First-principles data

Q: What does DFT-r2SCAN give for LaCu₉Zn₂ in I4₁/amd?
A: The crystal density is 8.35 g cm⁻³, the energy relative to competing phases is 22 meV per atom, the cohesive energy per atom is 3.60 eV atom⁻¹ and the density of states at the Fermi energy is 0.45 per eV per atom.

Q: What does DFT-r2SCAN give for Zn₂SiS₄ in I4̄?
A: The G is 33 GPa and the tensile modulus is 82 GPa.

Task: estimate the DFT-r2SCAN result for MgSn₂O₃ in Pnma.
Answer: magnetization M 0.0 μB/atom

Task: estimate the DFT-r2SCAN result for NaBeAs in P4/nmm.
Answer: magnetization M 0.0 μB/atom

Q: What does DFT-HSE06 give for PbZrO₃ (lead(II) zirconate) in Amm2?
A: The magnetization M is 0.0 μB/atom.

Q: What does DFT-r2SCAN give for the (211) surface of TiIr₇ in Fm3̄m?
A: The surface energy is 3.0 J/m².

Task: estimate the DFT-r2SCAN result for Sc₃TlB in Pm3̄m.
Answer: G 61 GPa and tensile modulus 147 GPa

Q: What does the study of a defect (r2SCAN, against HSE06's band edges) give for interstitial Fe in FeSi-type RuSi in P213?
A: The defect formation energy at mid-gap under the most favorable growth conditions is 4.22 eV and the formation energy of the interstitial with the Fermi level at midgap, referenced to the pure element is 4.18 eV.